Crystal	Space group	System	Method	Surface formation energy [J m⁻²]
greenockite (CdS)	-	(10-10) surface plane, 7.2 Å thick film	SevenNet-l3i5+D3(BJ) (machine-learned potential)	0.48
TiCrO4	Cmmm	(100) surface, 6.4 Å film	PET-OMat-S (machine-learned potential)	0.44